Computed values

Within r²SCAN+SOC, Y3Sc3P2As3Sb (space group Cm) (remark: doubtful: it includes the strain energy of another functional's geometry) is found to have a ΔH_mix relative to Sc6P2As3Sb (C2/m) and Y6P2As3Sb (C2/m) of 29.21 meV atom⁻¹.